DFT results

According to HSE06, S_P–O_P in cubic gallium monophosphide (charge +1, spin 1/2, about Cs symmetry, nucleus: P with 4 Ga at 2.36 to 2.37 Å, 9.81 Å from the atom with the most spin) (remark: this charge is never the stable one; the isotropic part lacks core polarization) has a ³¹P A-tensor principal component of least magnitude of 5.26 MHz, a median-magnitude eigenvalue of A(³¹P) of 5.33 MHz and a largest-magnitude eigenvalue of A(³¹P) of 8.73 MHz.